DFT results

With DFT-HSE06, we obtain for C_F in rhombohedral yttrium oxyfluoride a closest carbon–yttrium distance, charge state -2 of 2.26 Å, a displacement of C from the lattice site in charge state -2 of 0.03 Å, a closest carbon–yttrium distance, charge state -3 of 2.20 Å and a displacement of C from the lattice site in charge state -3 of 0.03 Å.